First-principles data

Crystal & Space group & Functional & Result \\
\hline
Cs3Tl2NpCl9 & P-3m1, #164 & r²SCAN+rVV10 & Np–Cl nearest-neighbor distance 2.60 angstrom; Tl–Cl nearest-neighbor distance 2.90 angstrom; Cs–Cl nearest-neighbor distance 3.55 angstrom \\
TlPaCl6 & C2/m & r²SCAN+rVV10 & Pa–Cl nearest-neighbor distance 2.55 angstrom; Tl–Cl nearest-neighbor distance 3.31 angstrom \\
MgInSnBi & P4mm, #99 & r²SCAN+rVV10 & Mg–Sn nearest-neighbor distance 3.13 angstrom; Mg–Bi nearest-neighbor distance 3.22 angstrom; In–Sn nearest-neighbor distance 3.35 angstrom \\
Tl6RuO6 & R-3, #148 & DFT (r2SCAN) & Ru–O nearest-neighbor distance 1.95 angstrom; Tl–O nearest-neighbor distance 2.45 angstrom \\